DFT results

Calculations on Ta on Zr's site beside an adatom of H in free-standing monolayer 1T-ZrS2 with r²SCAN+rVV10 (remark: depends on the cell's size; the carrier is lower when delocalised; the same atoms are lower as another defect; such values missed their lab check) yield a (0/1−) level relative to the valence band maximum of 1.74 eV, a (0/1−) level's depth below the conduction band minimum of -0.21 eV and a vacuum-aligned ε(0/-1) of -5.06 eV.
With LAK on r²SCAN geometries, we obtain for a Zn atom (bonded to 4 O; 1.82 Å from the defect) at an O vacancy (charge 0; the missing O was bonded to 3 In and 1 Zn; nearest metals In at 1.8 Å, Zn at 1.8 Å, In at 2.5 Å, In at 3.1 Å and Zn at 3.6 Å) in amorphous In-Ga-Zn oxide (In:Ga:Zn = 4:2:3) (remark: such values missed their lab check; a learned potential made the glass) a ⁶⁷Zn NMR quadrupolar coupling parameter C_Q of 15.8 MHz.
With r2SCAN, we obtain for antipolar orthorhombic (Pbca) Hf0.5Zr0.5O2 with Ga on 12.5% of the cation sites and compensating vacancies on 3.12% of the O sites (stress-free, one quasi-random Hf14Zr14Ga4O62 cell) (remark: not checked against measurements) a relative energy with respect to the ferroelectric Pca2_1 phase of 23.5 meV per formula unit.
Calculations on Ba on Hf's site next to N on O's site in monoclinic HfO2 (space group P21/c) (charge +3, at a 3-fold site of O, C1 symmetry, local vibrational mode: the highest of 2, mainly a stretch of O-N) with HSE06 at r²SCAN's lattice (remark: its lab check passed, but had no case like this) yield a harmonic vibrational frequency of 1457 cm⁻¹.
With transition-state theory on r²SCAN+rVV10, we obtain for the reaction N-H* + HfCl4 → N-HfCl3* + HCl at a full inhibitor layer of hexafluoroacetylacetone (enol) (bound by Hhfac + NH2* → C5HO2F6* + NH3; 1.7 per nm²) on amorphous Si3N4 with 4.3 NH2 and 4.3 NH per 100 Å² of surface (10 Pa gas pressure, 1.16 nm² cell) (remark: not checked against measurements; its edge-sharing tetrahedra may be unusually reactive; one patch of a glass that a learned potential made; the slab has a lower form; with estimated vibrations) a base-10 logarithm of the per-site net rate in s⁻¹ at 150 °C, assuming no competing reactions of -11.2, a base-10 logarithm of the per-site net rate in s⁻¹ at 250 °C, assuming no competing reactions of -9.4 and a base-10 logarithm of the per-site net rate in s⁻¹ at 350 °C, assuming no competing reactions of -8.1.
With TASK, we obtain for substitutional C at the Si site near the interface between SiO2 and the polar faces of 4H-SiC (3.2 Å deep in 4H-SiC, interface 1, Si-face (0001) 4H-SiC/SiO2) (remark: one site in one model; shallow levels aren't counted) a lowest-formation-energy charge state with the Fermi level at the valence band edge of 4H-SiC of 0.00 e and a thermodynamically stable charge state with the Fermi level at the 4H-SiC CBM of -1 e.
Calculations on a Zn atom (bonded to 4 O; 3.78 Å from the defect) at an O vacancy (charge +2; the missing O was bonded to 2 In and 1 Zn; nearest metals Zn at 2.2 Å, In at 2.3 Å, In at 2.7 Å, Zn at 3.2 Å and In at 3.3 Å) in a-InGaZnO (In:Ga:Zn = 5:1:3) with r2SCAN (remark: such values missed their lab check; a learned potential made the glass) yield a ⁶⁷Zn NMR quadrupolar coupling parameter C_Q of 20.8 MHz and an EFG asymmetry parameter η of 0.76.
With r²SCAN-D4//ωB97X-D3(BJ), we obtain for gaseous TaCl4(OCH2CF3) (name: tetrachloro(2,2,2-trifluoroethoxo)tantalum) (remark: not checked against measurements) a vertical ionization energy of 10.42 eV, an adiabatic ionization energy (rearranged cation) of 9.71 eV, a VEA of 1.43 eV, an EA (adiabatic) of 2.14 eV and a vertical electron detachment energy of the anion of 2.48 eV.
Calculations on the aqueous cleavage of the P-O bond of PO(OH)2-OSi(OH)3 (a cluster model of phosphosilicate glass) by HF with H3O⁺ (3 further explicit waters, etchant at 1 mol/L, its parts already together, associative path) with PBE0-D3(BJ)/SMD//B3LYP-D4 (remark: this method missed its lab check) yield a Δ‡G at 25 °C (greatest increase from the reactants or any preceding local minimum) of 95.8 kJ mol⁻¹ and a log₁₀(k_TST/s⁻¹) per bond (25 °C, [preassociated etchant] = 1 M) of -4.0.
Calculations on the complex formed by Na on the Zn site and H at an interstitial site in zinc-blende ZnS (charge state 0, C_3v symmetry) with RPBE at r²SCAN's lattice yield a bond length r(H–S) at the defect centre (64-site cell, one-point Brillouin-zone sampling) of 1.357 Å and an average Na–S bond length (3 bonds of the defect Na, 64-site supercell, single k-point) of 2.525 Å.
With optB88-vdW//rev-vdW-DF2, we obtain for the reaction Ru(CH3C(CH)CHC(CH2)CH3)(dmpd)* → Ru(dmpd)* + CH3C(CH)CHC(CH2)CH3* on Ru(10-15) (dmpd: 2,4-dimethylpentadienyl) (remark: the same calculation in rev-vdW-DF2 missed its lab check; the barrier may be far too high, as the path may not begin at the reactant's lowest pose) a forward activation barrier from the adsorbed reactant of 1.08 eV.
Calculations on C in place of one Mo atom in the top plane of the Mo(111) surface (C relaxes off the site) with r²SCAN+rVV10 on rescaled rev-vdW-DF2 geometries (remark: the same calculation in rev-vdW-DF2 missed its lab check on pure metals) yield a substitution energy of C for Mo (C referenced to gas-phase CH4 minus 2 H2, Mo to solid Mo) of 1.75 eV and an E_segr from a like site at 5.2 Å depth to this site (negative if exothermic) of -2.55 eV.
With r²SCAN ΔSCF on r²SCAN+rVV10 geometries, we obtain for a C atom (in C12H15HfO; bonded to 3 H and C; one of 2 alike) of the adsorbed product of the step O-Hf(MeCp)2(OMe)* + H2O + H2O → O-Hf(MeCp)2(OH)* + MeOH + H2O (earlier: Hf(MeCp)2Me(OMe) binds at O-H and loses Me as CH4) on α-cristobalite SiO2(101) surface with 4.9 single silanol groups per nm² (surface concentration Γ = 0.61 nm⁻²) (remark: not checked against measurements; the product may have lower forms) a core-level C 1s binding-energy shift (relative to C bonded to 3 H and C in gaseous Hf(MeCp)2Me(OMe)) of 0.25 eV, an initial-state part of the C 1s shift (relative to C bonded to 3 H and C in gaseous Hf(MeCp)2Me(OMe)) of 0.76 eV and a final-state (screening) part of the C 1s shift (relative to C bonded to 3 H and C in gaseous Hf(MeCp)2Me(OMe)) of -0.51 eV.
With ωB97M-V//r²SCAN+rVV10, we obtain for the etch reaction ZnF2(s) + HI(g) → ZnFI(g) + HF(g) of ZnF2 bulk phase (space group P42/mnm) (remark: only r2SCAN+rVV10 has a lab check's verdict) an energy change of the overall reaction per etched atom of 1.76 eV.
With r²SCAN with HSE06 band edges, we obtain for O at an interstitial site in monoclinic Al7BN8 (space group Cm) (ordered alloy, at the chemical-potential limit that minimizes the defect formation energy, μ_O = -4.03 eV referenced to the element) (remark: a lower state may be missing; not converged with the cell's size; the host itself is unstable; the chemical potentials are unsure; an unsure finite-size correction; not checked against measurements) a formation energy at the VBM for charge state +3 of 0.30 eV.
Calculations on the reaction Si-N + H2 → Si-H + H-N of one molecule with one Si-N bond in amorphous Si2N2O network (cleavage of one typical 1.75 Å bond between the attacked Si (bonded to 1 O, 3 N) and N (bonded to 3 Si, at 119° and 132° to the cleaved bond)) with r²SCAN+rVV10 (remark: not checked against measurements; a learned potential made the glass) yield a reactant complex energy with respect to the isolated molecule and the empty glass of 0.44 eV.
With rev-vdW-DF2, we obtain for a single H-for-Si substitution 4.4 Å under the mixed Co–Si termination of CoSi(100) (H sits at the side of the vacancy, whose formation is included) (remark: this method missed its lab check on pure metals; the clean slab may be magnetic) a substitution energy (H taken from gaseous ½ H2, Si returned to solid Si) of 2.05 eV.
With r2SCAN, we obtain for an O atom (bonded to 2 Ga and 1 Zn; 2.76 Å from the defect) at interstitial H (charge -1; as a hydroxyl; nearest metals Ga at 2.3 Å, Ga at 2.4 Å, Ga at 3.0 Å, Ga at 3.0 Å and Ga at 3.1 Å) in low-density a-InGaZnO4 model with ρ = 5.53 g·cm⁻³ (remark: not checked against measurements; a learned potential made the glass; metals trap two of the electrons, and in HSE06 such forms are almost never as stable as charge +1; includes a lasting rearrangement of the glass; without the cell's charged background, about 0.2 eV higher per unit of positive charge; with the core hole its sign may differ) an initial-state oxygen 1s core-electron binding energy minus its mean value in the film without defects of -0.07 eV and a defect-induced initial-state shift in the O 1s binding energy of the same atom of 0.29 eV.
Calculations on the reaction 1/2 O2(g) → O(surface) on diamond (100) surface, initially bare with (2×1) symmetric dimers, with 1.0 × 10¹⁴ O atoms/cm² adsorbed (lateral cell area of 1.01 nm²) with rev-vdW-DF2//r²SCAN+rVV10 (remark: r2SCAN+rVV10 missed its lab check on metals; r2SCAN+rVV10's magnetism here may be an artefact) yield an integral reaction energy at this coverage, averaged from zero coverage of -2.20 eV.
Calculations on the reaction Si-H* + AlMe3 → Si-AlMe2* + CH4 (ligand exchange on a hydrogen-ended surface) on Si(100)-(2×1):H, one H per surface dimer atom (1.18 nm² slab cell) with r²SCAN+rVV10 yield a R(H-C) in the transition-state geometry, new bond of 1.55 Å, a R(Al-Si) in the transition-state geometry, new bond of 2.69 Å, a TS bond length of the Si–H bond that is cleaved of 1.85 Å, a TS bond length of the Al–C bond that is cleaved of 2.12 Å and a νi(TS), lower bound of 1098 cm⁻¹.
Calculations on the TiHF2⁻ + H dissociation channel of electron attachment to an isolated TiH2F2 molecule with r²SCAN-D4//ωB97X-D3(BJ) (remark: not checked against measurements) yield a thermochemical threshold at 0 K of 1.48 eV.
Calculations on Ti_Zn + H near the interface of amorphous HfO2 on amorphous InGaZn4O7 (within non-crystalline InGaZn4O7, 2.0 Å from interface no. 1) with r2SCAN (remark: one site in one model; binding against interstitial H probably comes from the glass's unlike sites, not an attraction; an unsure charge correction; not checked against measurements) yield an E_bind (> 0 if bound) relative to interstitial H 5.8 Å into amorphous InGaZn4O7, EF at mid-gap (a-InGaZn4O7) of 0.53 eV.
Calculations on the gas-phase dissociation SnCl2(py)⁻ → SnCl(py) + Cl⁻ (py: pyridine) with ωB97M-V//ωB97X-D3(BJ) (remark: not checked against measurements) yield an E_diss at 0 K of 1.56 eV.
Calculations on the complex formed by antisite Si on the C sublattice and O at an interstitial site in 4H-silicon carbide (space group P63mc) (4H polytype, charge +2, C1 symmetry, local vibrational mode: the 5th highest of 5, shared by the defect's O and Si, in a phonon gap) with r2SCAN (remark: its lab check passed, but had no case like this) yield a harmonic vibrational frequency of 649 cm⁻¹, a wavenumber ν̃ in the harmonic approximation (Si-30 replacing Si-28 on the defect's Si site) of 645 cm⁻¹ and a harmonic wavenumber (³⁰Si in place of ²⁸Si at a Si 2.19 Å from the defect's Si) of 647 cm-1.
With r²SCAN+rVV10, we obtain for one N2 molecule in organosilicate glass (SiCOH) with one methyl group to three Si (modelled as Si30C10O55H30) (at one cell's bottleneck, centred 0.53 Å from the nearest atom of the undisturbed glass, closest contact N to H 2.46 Å, at the transition state) (remark: the glass is a bond-switching model) a guest harm. vib. freq. (highest, glass fixed) of 2490 cm⁻¹, an ω_harm of the guest (2nd highest mode, fixed host) of 210 cm⁻¹, a 3rd highest harmonic frequency of the guest (host atoms fixed) of 180 cm⁻¹, a 4th highest harmonic frequency of the guest (host atoms fixed) of 130 cm⁻¹ and a 5th highest harmonic frequency of the guest (host atoms fixed) of 90 cm⁻¹.
With ωB97M-V//ωB97X-D3(BJ), we obtain for GaI2⁺ → GaI⁺ + I (gas phase) (remark: not checked against measurements) an E_diss at 0 K of 2.59 eV.
Calculations on Sc-doped rocksalt GaN with 16.7% of the cation sites substituted (zero stress, one Ga40Sc8N48 special quasirandom structure (SQS)) with r2SCAN (remark: the same calculation in r2SCAN+rVV10 missed its lab check) yield an energy above the wurtzite phase of 656.1 meV per formula unit.
With rev-vdW-DF2, we obtain for a bilayer of MoSSe (S-Mo-Se from the bottom) on MoSe2 midway between AbA BcB and AbA CaC stacking (registry given bottom first, anions in caps, strained to a shared lattice constant a) (remark: not checked against measurements; sensitive to the choice of valence shells) a stacking energy relative to AbA BcB of 21.46 meV per unit cell and a spacing of the atomic planes bounding the van der Waals gap of 3.182 Å.
With harmonic transition-state theory on rev-vdW-DF2, we obtain for loss of one F atom from adsorbed SiH2F to the surface, forming SiH2* and F*, on Si-terminated WSi2(112) in the tetragonal phase (remark: this method missed its lab check on barriers) a base-10 logarithm of the forward reaction rate constant in s⁻¹ at 200 °C of 4.8, a base-10 logarithm of the forward reaction rate constant in s⁻¹ at 300 °C of 6.0, a base-10 logarithm of the forward reaction rate constant in s⁻¹ at 400 °C of 6.9 and a log10 kb (s⁻¹ per site, unit coverages) at 300 °C of 1.9.
With r2SCAN, we obtain for a Zn atom (bonded to 4 O; 3.09 Å from the defect) at an O vacancy (charge +2; the missing O was bonded to 1 In, 1 Ga and 1 Zn; nearest metals In at 2.2 Å, Zn at 2.3 Å, Ga at 2.8 Å, Zn at 3.1 Å and Zn at 3.4 Å) in a-InGaZnO (In:Ga:Zn = 1:1:4) (remark: not checked against measurements; a learned potential made the glass; without the cell's charged background, about 0.2 eV higher per unit of positive charge; with the core hole its sign may differ) an initial-state zinc 1s core-electron binding energy minus its mean value in the film without defects of 0.20 eV and a defect-induced initial-state shift in the Zn 1s binding energy of the same atom of 0.12 eV.
Calculations on an In atom (bonded to 6 O; 3.72 Å from the defect) at interstitial H (charge -1; as H on metal; nearest metals Zn at 1.6 Å, In at 1.9 Å, In at 2.9 Å, Zn at 3.1 Å and In at 3.5 Å) in amorphous indium zinc oxide with an atomic In:Zn ratio of 5:1 with r2SCAN (remark: not checked against measurements; a learned potential made the glass; usually not the lowest form at this charge; without the cell's charged background, about 0.2 eV higher per unit of positive charge; with the core hole its sign may differ) yield an initial-state indium 1s core-electron binding energy minus its mean value in the film without defects of 0.04 eV and a defect-induced initial-state shift in the In 1s binding energy of the same atom of -0.24 eV.
With scalar-relativistic ωB97M-V, we obtain for a single gas-phase pair of neutral Mn and Ga atoms (lowest electronic state found, unrestricted calculation) (remark: unlike r2SCAN's) a number of unpaired electrons (nα − nβ) at r = 1.1 Å of 0.00.